[PBE0-D3(BJ)/SMD//B3LYP-D4] Ga-P bond breaking by OH⁻(aq) in GaP modeled as a Ga(OH)2(H2O)-PH2 cluster, 6 further explicit waters, etchant at 1 mol/L, an alternative to the lowest path found, hydrolysis (remark: this method missed its lab check; the metal has fewer neighbors than in many solids, so may react far more easily than its film; the metal may hold too few waters; ωB97M-V's barriers on metals are below measured ones): Gibbs energy barrier at 25 °C (largest rise from the reactants or any minimum reached first) = 98.0 kJ/mol
[r2SCAN-D4/SMD//B3LYP-D4] Si-O bond breaking by H3PO4(aq) in SiO2 modeled as a Si(OSiH3)(OH)2-OSiH3 cluster, 3 additional explicit water molecules, 1 M etchant, associative mechanism (remark: this method missed its lab check): Gibbs energy barrier at 25 °C (largest rise from the reactants or any minimum reached first) = 61.3 kJ/mol, log10 of the Eyring rate per bond in s⁻¹ (25 °C, 1 mol/L of etchant) = 2.0
[LC-ωPBE-D3(BJ)/SMD//B3LYP-D4] the aqueous cleavage of the Si-O bond of SiF3-OSi(CH3)3 (a cluster model of a silylated oxide or low-k film) by water (helped by H3PO4), 3 further explicit waters, etchant at 1 mol/L, associative path (remark: this method missed its lab check): Gibbs energy barrier at 25 °C (largest rise from the reactants or any minimum reached first) = 58.7 kJ/mol, log10 of the Eyring rate per bond in s⁻¹ (25 °C, 1 mol/L of etchant) = 2.5
[ωB97M-V/SMD//B3LYP-D4] aqueous cleavage of the B-O bond of B(OH)2-OSi(OH)3 (a cluster model of borosilicate glass) by HF with H3PO4, associative route in 1 M pre-associated etchant with 3 extra explicit solvent waters, an alternative to the lowest-lying route located (remark: this method missed its lab check): Gibbs energy barrier at 25 °C (largest rise from the reactants or any minimum reached first) = 61.7 kJ/mol
[DLPNO-CCSD(T)/CBS//B3LYP-D4 plus ωB97M-V/SMD solvation] the aqueous cleavage of the Si-C bond of SiF3-CH3 (a cluster model of a low-k organosilicate) by acid hydrolysis with H3O⁺, 4 further explicit waters, etchant at 1 mol/L, an alternative to the lowest path found, associative path (remark: this method missed its lab check; probably too high, as the hydronium must stay beside the bond): Gibbs energy barrier at 25 °C (largest rise from the reactants or any minimum reached first) = 189.4 kJ/mol
[LC-ωPBE-D3(BJ)/SMD//B3LYP-D4] aqueous Si(OH)3-OSi(OH)F2 + HF + H3O⁺ reaction (Si–O cleavage, SiO2 cluster model), associative route in 1 M pre-associated etchant with 3 extra explicit solvent waters, an alternative to the lowest-lying route located (remark: this method missed its lab check): Gibbs energy barrier at 25 °C (largest rise from the reactants or any minimum reached first) = 64.8 kJ/mol
[r2SCAN-D4/SMD//B3LYP-D4] rupture of the silicon-silicon dimer bond of SiH-Si by the aqueous HF2⁻ anion in a model silicon cluster (a nine-atom cage taken from Si(100) and passivated with hydrogen), 3 additional explicit water molecules, 1 M etchant, associative mechanism (remark: this method missed its lab check): Gibbs energy barrier at 25 °C (largest rise from the reactants or any minimum reached first) = 76.4 kJ/mol, log10 of the Eyring rate per bond in s⁻¹ (25 °C, 1 mol/L of etchant) = -0.6
[ωB97M-V/SMD//B3LYP-D4] the aqueous cleavage of the Ge-H bond of GeH2(GeH3)-H (a cluster model of germanium) by HF2⁻, 3 further explicit waters, etchant at 1 mol/L, direct path with no adduct (remark: this method missed its lab check; ωB97M-V's barriers for Ge and SiGe are far above those from measured etch rates): Gibbs energy barrier at 25 °C (largest rise from the reactants or any minimum reached first) = 132.4 kJ/mol, log10 of the Eyring rate per bond in s⁻¹ (25 °C, 1 mol/L of etchant) = -10.4, log10 of the second-order Eyring rate constant per bond in L mol⁻¹ s⁻¹ (25 °C, dilute limit) = -10.4